Calculated properties

Crystal & Space group & Case & Method & Remark & Result \\
\hline
AgCrSeTe & R3m & - & DFT (PBEsol) & - & formation energy from the elements 0.06 eV atom⁻¹ \\
rutile germania & P4$_{2}$/mnm & (100)-oriented surface, 6.6 Å film & DFT (PBE) & doubtful: it includes the strain energy of another functional's geometry & surface energy 0.80 J/m2 \\
ordered CdSe$_{0.5}$Te$_{0.5}$ & Pmn2$_{1}$ & (100)-oriented surface, 4.4 Å film & PBE0@PBE & - & calculated electronic band gap 3.65 eV \\
Ta3CrTe3Se5 & - & sheet & r2SCAN meta-GGA & doubtful: it includes the strain energy of another functional's geometry & formation energy from the elements -0.58 eV atom⁻¹ \\
BiCu & P63/mmc & - & MACE-MPA-0 (machine-learned potential) & - & V/N 21.7 A^3/atom \\
Mn$_{2}$NiZn & P4/mmm & (110)-oriented surface, 4.1 Å film & DFT (PBE) & - & work function φ 4.07 eV \\
InGaAlAs$_{3}$ & P6$_{3}$mc & (10$\bar{1}$0)-oriented surface, 3.5 Å film & DFT-LDA & doubtful: it includes the strain energy of another functional's geometry & surface energy 0.57 J/m2 \\
GaAlNP & P3m1 & (11$\bar{2}$0)-oriented surface, 3.5 Å film & RPBE & - & electron affinity 3.00 eV \\
Mg$_{2}$Ag$_{3}$In$_{3}$ & P$\bar{6}$m2 & neutral Ag$_\text{Mg}$ center (site 2 of 2), 24-atom cell, from the pure elements & DFT (PBEsol) & doubtful: it includes the strain energy of another functional's geometry & E$_{f}$ 0.47 eV \\
ordered Ta$_{0.5}$Nb$_{0.5}$C & P$\bar{6}$m2 & O$_\text{C}$ center (next to 3 Nb and 2 Ta), 1 in 16 & DFT (PBE) & - & substitution energy -1.99 eV \\
1T-tin diselenide & - & Cl$_\text{Se}$ center, 1 in 18 & r²SCAN+D3(BJ) & - & unit cell dimension a 3.829 angstrom; lattice parameter c 6.236 angstrom; mean dopant–neighbour distance over the 3 closest atoms 2.819 angstrom; atomic volume change ΔΩ/Ω$_{0}$ 0.575 % \\
Re$_{2}$B & I4/mcm & - & DFT (PBE) & - & average DOS within approximately ±0.4 eV of the Fermi level 0.467 states/eV per atom \\
Nb$_{3}$CN$_{2}$ & P$\bar{6}$m2 & neutral V$_\text{Nb}$ center (next to 6 N), 24-atom cell, from the pure elements & DFT (PBEsol) & - & E$_{f}$ 4.34 eV \\
gallium germanium telluride & - & neutral V$_\text{Ga}$ center in a sheet, 24-atom cell & DFT (PBE) & doubtful & work function φ 4.46 eV \\
rock salt zirconium nitride & - & - & PBE+rVV10L & - & average DOS within approximately ±0.2 eV of the Fermi level 0.326 states/eV per atom; Fermi velocity averaged over the Fermi surface 10.34 10⁵ m/s \\
delta-dinickel silicide & - & (100)-oriented surface, 4.9 Å film & DFT (PBEsol) & - & average DOS within approximately ±0.2 eV of the Fermi level 0.738 states/eV per atom \\